{"compound": "titanium ruthenium boride (Ti2Ru5B3)", "space_group": "No. 62", "method": "r²SCAN", "mean atomic volume [Å3/atom]": 11.8}
{"compound": "W3Ru3Cd", "space_group": "P-6m2", "method": "r²SCAN", "mean atomic volume [Å3/atom]": 15.5}